Computed values

formula; symmetry; case; theory; remark; result
NdH₂O₂Cl; No. 11; -; PBEsol; -; largest local magnetic moment (spin contribution) 2.825 Bohr magnetons
scheelite-type LuVO₄; No. 88; La_V center, 12.5% La-doped; AM05+U; doubtful: the cell's symmetry or starting geometry may have kept it from a lower structure; largest local magnetic moment (spin contribution) 0.266 Bohr magnetons
Co2Te2ClBr; Pmm2; neutral Te-on-Co antisite (next to 2 Br and 4 Te), 24-atom cell; rVV10; -; largest local magnetic moment (spin contribution) 0.000 Bohr magnetons
Rb₂AgVSe₄(100) surface; No. 70; t_film = 7.4 Å; HISS; -; largest local magnetic moment (spin contribution) 2.399 Bohr magnetons
Gd₂CuO₄(100) surface; No. 139; t_film = 7.7 Å; HSE06; -; largest local magnetic moment (spin contribution) 6.851 Bohr magnetons
ZrO₂; No. 29; In_Zr center, 1 out of 8; r2SCAN+rVV10; doubtful: the cell may not be fully relaxed; largest local magnetic moment (spin contribution) 0.189 Bohr magnetons
CrTi2ZrN4; P4/mmm; Nb substituting for Zr, 1 in 4; HISS; -; largest local magnetic moment (spin contribution) 2.602 Bohr magnetons
CuTa₂O₆(100) surface; No. 44; t_film = 5.7 Å; PBEsol; -; largest local magnetic moment (spin contribution) 0.539 Bohr magnetons
Sr2UNiO6; Fm-3m; -; PBEsol+U; -; "largest local magnetic moment (spin contribution) 1.390 Bohr magnetons; ν_VRH 0.339; longitudinal wave velocity of the polycrystalline aggregate 5.375 km s⁻¹; transverse elastic wave velocity in the polycrystal 2.653 km s⁻¹; ΘD (elastic) 373.7 K"
GdO₂(010) surface; No. 12; t_film = 5.8 Å; HSE06; -; largest local magnetic moment (spin contribution) 6.931 Bohr magnetons
RbCdCrCl₆; No. 149; -; PBEsol; -; largest local magnetic moment (spin contribution) 2.729 Bohr magnetons
BaCoF₆(112̄0) surface; No. 166; t_film = 10.9 Å; MS0; -; largest local magnetic moment (spin contribution) 3.444 Bohr magnetons
MnSn4Te5; I4; (110) surface, 6.9 Å film; r2SCAN+rVV10; not the ground state; largest local magnetic moment (spin contribution) 4.527 Bohr magnetons
TiVO₄(001) surface; No. 11; t_film = 17.9 Å; HSE06; -; largest local magnetic moment (spin contribution) 0.796 Bohr magnetons
Fe₂P₂O₇; No. 12; -; optB88-vdW; -; largest local magnetic moment (spin contribution) 3.644 Bohr magnetons
LiLa2FeO6; R-3; -; PBEsol+SOC; not the ground state; "largest local magnetic moment (spin contribution) 2.291 Bohr magnetons; maximum absolute local orbital moment 0.001 Bohr magnetons"